Computed values

With r2SCAN meta-GGA, we obtain for a neutral Pd vacancy in palladium indium oxide Pd2InO4 in I41/a (28-atom cell, chemical potentials of the pure elements) a formation energy of 4.48 eV.
Calculations on a neutral Ga vacancy in GaAl3N2As2 in Pm (32-atom cell, chemical potentials of the pure elements) with DFT (PBEsol) yield a formation energy of 2.43 eV.
Calculations on a neutral O vacancy (site 1 of 4) in hafnium tin oxide HfSn3O8 in P2 (24-atom cell, chemical potentials of the pure elements) with HSE06 hybrid DFT (remark: doubtful: it includes the strain energy of another functional's geometry) yield a formation energy of 4.39 eV.
Calculations on a neutral Pd vacancy in BaPdSn intermetallic in P213 (24-atom cell, chemical potentials of the pure elements) with BLYP (remark: doubtful: it includes the strain energy of another functional's geometry) yield a formation energy of 0.81 eV.
Calculations on a neutral B vacancy (site 1 of 2) in scandium vanadium boride ScV3B8 in P6/mmm (48-atom cell, chemical potentials of the pure elements) with r2SCAN+D3(BJ)-ATM yield a formation energy of 2.63 eV.
Calculations on a neutral Ti vacancy (next to 3 C and 3 O) in Ti4C3O in R-3m (32-atom cell, from the pure elements) with AM05 (remark: doubtful: it includes the strain energy of another functional's geometry) yield a formation energy of 3.97 eV.
With MACE-MPA-0 (machine-learned potential), we obtain for a neutral O interstitial defect in TaAu2Cu intermetallic in P4/mmm (32-atom cell, chemical potentials of the pure elements) a formation energy of -2.53 eV.
With r2SCAN+rVV10, we obtain for a neutral Cu interstitial in MnGeCl4 in C2/m (36-atom cell, from the pure elements) a formation energy of 2.62 eV.
With r2SCAN meta-GGA, we obtain for neutral antisite P on the As sublattice in Al6P3AsSb2 in P3m1 (48-atom cell, chemical potentials of the pure elements) a formation energy of -0.14 eV.
Calculations on neutral antisite vanadium on the Mo sublattice (site 1 of 2) in vanadium molybdenum niobium sulfide VMo2NbS8 in Cm (24-atom cell, chemical potentials of the pure elements) with PET-OMat-S (machine-learned potential) (remark: doubtful: it includes the strain energy of another functional's geometry) yield a formation energy of 0.07 eV.
Calculations on a neutral Sb vacancy (site 1 of 3) in Sc6Sb5Se in C2/m (36-atom cell, chemical potentials of the pure elements) with DFT (PBEsol) yield a formation energy of 3.04 eV.
Calculations on neutral antisite As on the P sublattice (site 5 of 6) in Nb4AsP3 in Cm (32-atom cell, chemical potentials of the pure elements) with HSE06 hybrid DFT (remark: doubtful: it includes the strain energy of another functional's geometry) yield a formation energy of 0.60 eV.
Calculations on a neutral As vacancy in zirconium aluminum arsenide Zr4AlAs in P4/mcc (24-atom cell, chemical potentials of the pure elements) with DFT-LDA (remark: doubtful: it includes the strain energy of another functional's geometry) yield a formation energy of 3.78 eV.
Calculations on a neutral Hf vacancy in HfNbN2 in Pbcm (32-atom cell, from the pure elements) with HSE06 hybrid DFT (remark: doubtful: it includes the strain energy of another functional's geometry) yield a formation energy of 3.88 eV.
With HSE06 hybrid DFT, we obtain for a neutral Co vacancy in orthorhombic La2CoO4 (28-atom cell, chemical potentials of the pure elements) (remark: doubtful: it includes the strain energy of another functional's geometry) a formation energy of 1.87 eV.
With r2SCAN meta-GGA, we obtain for a neutral Pd vacancy (site 1 of 2) in HfFePd6 intermetallic in P63/mmc (32-atom cell, chemical potentials of the pure elements) a formation energy of 1.77 eV.
With DFT (PBEsol), we obtain for a neutral native Ag interstitial in lithium silver chloride LiAgCl2 in P-4m2 (32-atom cell, chemical potentials of the pure elements) a formation energy of 1.99 eV.
Calculations on a neutral native Ca interstitial in strontium calcium gallium oxide SrCaGa4O8 in Imm2 (28-atom cell, chemical potentials of the pure elements) with r2SCAN+D3(BJ)-ATM yield a formation energy of -0.93 eV.
With r2SCAN meta-GGA, we obtain for a neutral C vacancy in Sc3CAs in Cmcm (30-atom cell, chemical potentials of the pure elements) a formation energy of 1.75 eV.
With DFT (PBEsol), we obtain for a neutral Pt vacancy (next to 10 Pt and 2 Rh) in Rh2Pt7 intermetallic in P-31m (27-atom supercell, Rh-rich conditions) a formation energy of 1.02 eV.
With r2SCAN meta-GGA, we obtain for neutral antisite N on the C sublattice in Hf2Zr2CN3 in R-3m (32-atom cell, chemical potentials of the pure elements) (remark: doubtful) a formation energy of -1.74 eV.
Calculations on a neutral Ni-on-Co antisite in Co2Pt6Ni in Fmmm (27-atom cell, from the pure elements) with DFT (PBEsol) yield a formation energy of 0.11 eV.
Calculations on neutral antisite Zn on the Ge sublattice in ZnInGeN3 in P21 (36-atom cell, chemical potentials of the pure elements) with HSE06 hybrid DFT (remark: doubtful: it includes the strain energy of another functional's geometry) yield a formation energy of 4.62 eV.
With r2SCAN+rVV10, we obtain for a neutral Be interstitial in BeZn5S3Se3 in Cm (36-atom cell, from the pure elements) (remark: doubtful: it includes the strain energy of another functional's geometry) a formation energy of 3.10 eV.
Calculations on a neutral Ta vacancy in TaIr7 intermetallic in Fm-3m (32-atom supercell, Ir-rich conditions) with PET-OMAD-S (machine-learned potential) yield a formation energy of 0.78 eV.
With DFT (PBEsol), we obtain for a neutral Cu vacancy (site 2 of 4) in Mg3YCu8 intermetallic in Cm (36-atom cell, chemical potentials of the pure elements) a formation energy of 1.26 eV.
With OFR2, we obtain for a neutral O vacancy (3-fold site) in yttrium tungsten oxide YWO4 in C2/c (24-atom cell, chemical potentials of the pure elements) (remark: doubtful: it includes the strain energy of another functional's geometry) a formation energy of 5.26 eV.
Calculations on a neutral C interstitial defect in Ag2Cu3Al2 intermetallic in R3m (28-atom cell, chemical potentials of the pure elements) with DFT (PBEsol) yield a formation energy of 1.74 eV.
Calculations on a neutral C interstitial defect in RhCo3 intermetallic in P63/mmc (24-atom supercell, Co-rich conditions) with HSE06 hybrid DFT (remark: doubtful: it includes the strain energy of another functional's geometry) yield a formation energy of 1.33 eV.
With PET-OMat-S (machine-learned potential), we obtain for neutral antisite Al on the Rh sublattice in RhCu2Al3 intermetallic in P-3m1 (36-atom cell, chemical potentials of the pure elements) a formation energy of 2.89 eV.
With r2SCAN+D4, we obtain for neutral antisite S on the Te sublattice in a sheet of Bi2STeI2 (36-atom cell, chemical potentials of the pure elements) (remark: doubtful: it includes the strain energy of another functional's geometry) a formation energy of -0.40 eV.
With SevenNet-0+D3(BJ) (machine-learned potential), we obtain for a neutral N vacancy (next to 1 Al and 3 Ga) in indium gallium aluminum nitride InGa6AlN8 in F-43m (32-atom cell, chemical potentials of the pure elements) a formation energy of 4.74 eV.